{"formula": "Al-O bond scission in Al(OH)₂(H₂O)-OSi(OH)₃ (Al silicate cluster model) by aqueous HF in the presence of H₃O⁺", "case": "reactants plus 3 explicit H2O, preformed etchant complex conc. 1 M, incoming group attaches to the metal first", "xc": "ωB97M-V/SMD//B3LYP-D4", "remark": "this method missed its lab check; the metal has fewer neighbors than in many solids, so may react far more easily than its film; the metal may hold too few waters; ωB97M-V's barriers on metals are below measured ones; forms with a further bridge, which can be much lower, were left out", "continuum solvation contribution to ΔG‡ at 25 °C [kJ/mol]": -74.0, "contribution of the zero-point energy change to the free energy of activation at 25 °C [kJ/mol]": -0.6, "thermal contribution to the activation enthalpy (excluding zero-point energy) at 25 °C [kJ/mol]": -4.2, "entropy term (-TΔS) of the free energy barrier at 25 °C [kJ/mol]": 8.3}
{"formula": "Ge-Ge bond oxidation by aqueous H₂O₂ in wet etching of germanium (modeled as a GeH(GeH₃)₂-GeH₃ cluster)", "case": "3 additional explicit water molecules, 1 M etchant, single-step oxidation", "xc": "ωB97M-V/SMD//B3LYP-D4", "remark": "this method missed its lab check; ωB97M-V's barriers for Ge and SiGe are far above those from measured etch rates", "continuum solvation contribution to ΔG‡ at 25 °C [kJ/mol]": 42.7, "contribution of the zero-point energy change to the free energy of activation at 25 °C [kJ/mol]": 1.0, "thermal contribution to the activation enthalpy (excluding zero-point energy) at 25 °C [kJ/mol]": 0.1}